| Compound | System | Method | Remark | Stable charge state q at E_F = E_V (GaN) [e] | Lowest-energy charge state with the Fermi level at the GaN CBM [e] |
|---|---|---|---|---|---|
| an N vacancy near the interface of SiO2 on GaN(1-100) | 3.4 Å into the GaN from interface 2, at a site bonded to 4 Ga | TASK | one site in one model; shallow levels aren't counted | 3 | -1 |